Calculated properties

According to PBEsol+DMFT, a neutral P vacancy defect (Vac_P) (9-fold site) in hexagonal ZrFe₆P₄ (#187) (33 atoms per supercell) has a max. long-lived d moment (PM state) of 1.244 Bohr magnetons and a largest instantaneous d-shell moment m_inst of 2.019 Bohr magnetons.